otherwise H-covered Si(001)-2×1, band of the umbrella of SiH3 bonded to Ge (mixed with the umbrella of SiH3 bonded to Si; one mode per cell) at the reacting site after the step Si2H6(g) → SiH3* + SiH3* (at neighbouring atoms of two dimers in one row (bare Si and bare Ge)), 2.4 nm² cell | rev-vdW-DF2 (remark: the product may have lower forms) | harmonic vibrational frequency: 819 cm⁻¹
amorphous In-Ga-Zn oxide (In:Ga:Zn = 1:3:6), O atom (bonded to 1 In, 1 Ga and 1 Zn; 3.09 Å from the defect) at an O vacancy (charge 0; the missing O was bonded to 1 In, 1 Ga and 2 Zn; nearest metals Ga at 1.7 Å, Zn at 1.7 Å, Zn at 1.9 Å, In at 2.8 Å and Ga at 3.5 Å) | HSE06 on r2SCAN geometries (remark: such values missed their lab check; a learned potential made the glass; the sign means little, as η is near 1) | ¹⁷O quadrupolar coupling constant C_Q: 4.47 MHz
wurtzite aluminum nitride (#186), As incorporated on the Al sublattice, charge -2, atom: As with 3 N at 2.02 to 2.50 Å, part of the defect | r2SCAN ΔSCF (remark: such values missed their lab check) | As 3d XPS chemical shift vs. As on the Al site (q = +2): -5.76 eV | initial-state component of the As 3d XPS chemical shift, referenced to arsenic substituting for aluminum in the +2 charge state: -5.80 eV | final-state screening term in ΔEB(As 3d) relative to As_Al(q = +2): 0.04 eV
Si2N2O (Cmc21), C on N's site next to O on N's site, charge +1, C1 symmetry, atom: the defect's O, with 3 Si as neighbours | r²SCAN | ωE (stiffest axis, all other atoms clamped): 672 cm⁻¹ | single-atom vibrational frequency along the axis of intermediate stiffness with all other atoms frozen: 613 cm⁻¹ | Einstein wavenumber along the softest principal axis (all other atoms fixed): 378 cm⁻¹
Ca/Si co-doped zinc-blende AlN (4.17% Ca and 4.17% Si, as fractions of cation sites), stress-free, one quasi-random Al44Ca2Si2N48 cell | r2SCAN+rVV10 (remark: not checked against measurements) | unit-cell parameter a: 4.391 Å
reaction between H2O and In(OH)2(NHIn(OH)2(H2O))(H2O) in water yielding In(OH)2(NH2)(H2O) and In(OH)3(H2O), undissociated molecules at 1 mol/L in pure water, no explicit solvent | DLPNO-CCSD(T)/CBS//B3LYP-D4 plus ωB97M-V/SMD solvation (remark: checked against only a few measurements) | reaction Gibbs energy ΔrG at 25 °C: -7.6 kJ mol⁻¹
TiN(100) (clean surface), reaction Ta(NMe2)5 → Ta(NMe2)4* + NMe2* (Ta(NMe2)5 = pentakis(dimethylamido)tantalum), 1.16 nm² cell, gas at 10 Pa | transition-state theory on optB88-vdW//r2SCAN+rVV10 (remark: r2SCAN+rVV10 missed its lab check on sticking probabilities; crowded by its periodic images) | activation energy for reaction out of the adsorbed state from the Arrhenius equation at 250 °C: 1.09 eV | log10 of the first-order rate constant for reaction of the adsorbed species, in s⁻¹, at 250 °C: 4.3 | log10 kr (reverse reaction, kr in s⁻¹) at 250 °C: 4.1 | log10 of the site-normalised forward rate (s⁻¹) at 250 °C, reverse step neglected: 0.8
the aqueous cleavage of the Si-O bond of Si(OSiH3)2(NH2)-OSiH3 (a cluster model of silicon oxynitride) by acid hydrolysis with H3O⁺, 3 further explicit waters, etchant at 1 mol/L, associative path | PBE0-D3(BJ)/SMD//B3LYP-D4 (remark: this method missed its lab check) | Gibbs energy change ΔG for forming the prereaction complex from the separated reactants at 25 °C: 1.2 kJ mol⁻¹ | free energy of the Si–O bond-forming transition state TS1 relative to the isolated reactants at 25 °C: 22.0 kJ mol⁻¹ | Gibbs free energy at 25 °C of adduct intermediate Int1 referenced to the infinitely separated reactants: 5.9 kJ mol⁻¹ | relative free energy of the second transition structure (H transfer) at 25 °C, with the sum of the isolated reactants set to zero: 11.9 kJ mol⁻¹ | relative free energy at 25 °C of the adduct formed as the second intermediate, with the sum of the isolated reactants set to zero: 8.2 kJ mol⁻¹ | Gibbs free energy change for forming the third intermediate (adduct) from the isolated reactants at 25 °C: 17.0 kJ mol⁻¹
clean Pt(111), C atom (in C9H9O3Ru; bonded to 2 H, C and Ru; C-C 1.44 Å, C-Ru 2.20 Å) of the adsorbed product of the step Ru(dmbd)(CO)3 → C9H9O3Ru* + H* (Ru(dmbd)(CO)3 dissociates at a C-H bond of one of the diene's methyls; dmbd = 2,3-dimethylbutadiene), coverage 0.94 per nm² | PBEsol ΔSCF on r2SCAN+rVV10 geometries (remark: not checked against measurements; the program warned about the relaxation's electronic state; the product may have lower forms) | core-level C 1s binding-energy shift (relative to C bonded to 2 H, C and Ru in gaseous Ru(dmbd)(CO)3, after adding the adsorbate-free surface's work function): -0.68 eV
gas-phase dissociative ionization e⁻ + SiMe3(NCO) → SiMe2(NCO) + CH3⁺ + 2 e⁻ | ωB97M-V//ωB97X-D3(BJ) (remark: not checked against measurements) | thermodynamic energy threshold E_thr at 0 K: 13.79 eV
wz-AlN:Zn,V with 16.7% Zn and 8.33% V as percentages of all cation sites, stress-free, one quasi-random Al36Zn8V4N48 cell, single domain | r2SCAN+rVV10 (remark: not checked against measurements; the gap is narrow, which makes responses unsure) | C11: 354 GPa | C12: 138 GPa | C13: 111 GPa | C33: 340 GPa | C44: 100 GPa
amorphous oxide with a metal composition of In:Ga:Zn = 10:1:1, H atom (neighbours Zn at 1.75 Å (which has 4 O), In at 2.23 Å (5 O); nearest O at 2.20 and 2.45 Å) with the most spin in its sphere at interstitial H (charge 0; as H on metal; nearest metals Zn at 1.7 Å, In at 2.2 Å, In at 2.8 Å, In at 3.0 Å and Ga at 3.2 Å) | HSE06 on r2SCAN geometries (remark: a learned potential made the glass; the structure isn't a minimum in HSE06; this form is never the stable one in HSE06) | s-orbital spin population in the atom's PAW sphere: 0.233 electrons